Calculated properties

Calculations on Al2Se5 [I4/m, tetragonal] (uniaxial strain ∥ [100]: +2%) with DFT (r2SCAN) yield a static dielectric constant of 24.7.
Calculations on K2IClF2 [I4mm, tetragonal] with DFT (PBEsol) yield a volume of 24.8 Å³ per atom.